Computed values

Q: What does r²SCAN+rVV10 give for monoclinic C10H12BrNO3 (P21)?
A: The shear modulus is 6.2 GPa, the E-modulus is 16.1 GPa, the Poisson's ratio σ is 0.30, the D_calc is 1.77 g/cc, the modulus of hydrostatic compression is 11.6 GPa and the universal anisotropy is 1.9.

Task: estimate the r2SCAN meta-GGA result for tetragonal Sc4TiRu5 (P4/mmm).
Answer: shear modulus 68.6 GPa, E-modulus 181 GPa, Poisson's ratio σ 0.32, D_calc 7.67 g/cc, modulus of hydrostatic compression 165 GPa and universal anisotropy 0.50